{"compound": "orthorhombic Lu₂Cu₂O₅", "space_group": "Pna2₁, No. 33", "system": "(110) surface", "method": "r²SCAN+U+rVV10", "specific surface energy [J/m2]": 1.45}
{"compound": "tetragonal Zn₄O₃S", "space_group": "I-42m, No. 121", "system": "(102) surface", "method": "r2SCAN meta-GGA", "specific surface energy [J/m2]": 0.79}
{"compound": "triclinic Li₂CaMg₄Al₂N₆", "space_group": "P-1, No. 2", "system": "(101) surface", "method": "r2SCAN meta-GGA", "specific surface energy [J/m2]": 1.45}
{"compound": "monoclinic CaTiF₅", "space_group": "C2/c, No. 15", "system": "(100) surface", "method": "r²SCAN+U+rVV10", "specific surface energy [J/m2]": 0.62}
{"compound": "trigonal YI₂", "space_group": "P-3m1, No. 164", "system": "(0001) surface", "method": "r²SCAN+rVV10", "specific surface energy [J/m2]": 0.12}
{"compound": "hexagonal Hf₃TaWSi₃N", "space_group": "P6₃22, No. 182", "system": "(10-12) surface", "method": "r2SCAN meta-GGA", "specific surface energy [J/m2]": 2.44}
{"compound": "Ba3TiSnS7", "space_group": "P63", "system": "(11-20) surface", "method": "r2SCAN meta-GGA", "specific surface energy [J/m2]": 0.46}
{"compound": "Rb2TiO2(OH)2", "space_group": "C2/c", "system": "(110) surface", "method": "r2SCAN meta-GGA", "specific surface energy [J/m2]": 0.28}
{"compound": "tetragonal iron trialuminide (FeAl₃)", "space_group": "P4₂/mnm, No. 136", "system": "(111) surface, ISPIN = 1", "method": "r2SCAN meta-GGA", "specific surface energy [J/m2]": 1.86}
{"compound": "Nb5Co", "space_group": "Cmmm", "system": "(010) surface, no spin", "method": "r2SCAN meta-GGA", "specific surface energy [J/m2]": 2.27}
{"compound": "orthorhombic Y₂AlSi₂", "space_group": "Immm, No. 71", "system": "(110) surface", "method": "r2SCAN meta-GGA", "specific surface energy [J/m2]": 1.25}
{"compound": "monoclinic V₄ZnSi₇", "space_group": "C2/c, No. 15", "system": "(130) surface", "method": "r2SCAN meta-GGA", "specific surface energy [J/m2]": 2.03}